| Compound | System | Functional | Remark | Mo 3d5/2 core-level binding energy (CLBE, Fermi-level reference, aligned to one measured peak) [eV] | Mo 3d5/2 CLS relative to the substrate component [eV] | Mo 3d5/2 CLS in the initial-state approximation, relative to the substrate peak [eV] | Final-state component of the Mo 3d5/2 CLS (referenced to the substrate line) [eV] |
|---|---|---|---|---|---|---|---|
| uncovered (110) face of molybdenum | surface Mo atom (bonded to H and 10 Mo, and to C of the adsorbate; 0.1 Å above the adsorbate-free surface's top heavy atom) beside intact adsorbed Ta(NtBu)(NEt2)3, adsorbate coverage of 0.65 per nm² | r²SCAN ΔSCF on r²SCAN+rVV10 geometries | its lab check passed, but had no case like this | 227.70 | -0.19 | -0.07 | -0.12 |